DFT results

Compound & System & Method & Remark & Result \\
\hline
initially bare InP(110), after adsorbing 10.9 H per nm² & reaction 1/2 H2(g) → H(surface), 1.47 nm² cell & (RPA+rSE)@PBEsol//r²SCAN+rVV10 & r2SCAN+rVV10 missed its lab check on metals; a rebuilt layer, which a real surface needn't reach & ΔE$_r$ averaged over coverage from 0 to this value -0.04 eV \\
CH3 adsorbed on Mo(110) precovered with 2.3 acac per nm² & 1.75 nm² cell, acac: acetylacetonate & r²SCAN+rVV10//rev-vdW-DF2 & the same calculation in rev-vdW-DF2 missed its lab check on clean surfaces; the layer has a lower arrangement that the search missed & E$_{ads}$ (negative if bound) -2.63 eV \\
orthorhombic Hf$_{0.5}$Zr$_{0.5}$O$_2$ film between (001)-oriented tungsten electrodes, with 6.0 extra oxygen atoms per square nanometer & O atom (bonded to 2 Zr at 2.02 to 2.20 Å and 1 W at 2.09 Å; 2.4 Å from the defect's centre; 1.8 Å into the orthorhombic Hf0.5Zr0.5O2 from the electrode's outer plane that the polarization points towards) at F on O's site (2.4 Å into the orthorhombic Hf0.5Zr0.5O2 from the electrode's outer plane that the polarization points towards) in a stack & PBEsol ΔSCF on r²SCAN geometries & atoms' shifts narrowly missed their lab check; one small model of the interface; the stack has a lower, rebuilt form; the shift's zero is unsure by a few tenths of an eV & O 1s core-level binding energy shift, referenced to the mean line 3 to 5.5 Å from the metal in orthorhombic Hf$_{0.5}$Zr$_{0.5}$O$_2$ without the defect -0.38 eV; initial-state part of the O 1s shift (relative to the mean line 3 to 5.5 Å from the metal in the orthorhombic Hf0.5Zr0.5O2 without the defect) 0.21 eV; final-state (screening) part of the O 1s shift (relative to the mean line 3 to 5.5 Å from the metal in the orthorhombic Hf0.5Zr0.5O2 without the defect) -0.59 eV \\
inward diffusion of B on Mo/Si-terminated MoSi$_2$ (110) (tetragonal) & 1.9 B nm⁻², initial state: lowest-energy site ≤ 2.15 Å deep, final state: lowest-energy site 2.15–4.3 Å deep & BEEF-vdW on rescaled rev-vdW-DF2 geometries & not checked against measurements; metastable, as a structure with a displaced host atom lies lower; the saddle leads to a state with a displaced host atom & zero-point-exclusive overall barrier height 1.91 eV \\